At the DFT-LDA level, NaInGeF6 (P312) (remark: doubtful: it relaxed to a cell whose proportions differ from the given one's by over 8%) shows a mean atomic volume of 15.1 A^3/atom.

At the PET-OMat-S (machine-learned potential) level, niobium tungsten ruthenium carbide (Nb2WRuC4) (P3m1) (remark: without LO-TO splitting) shows a highest Γ-point phonon frequency of 712 cm⁻¹.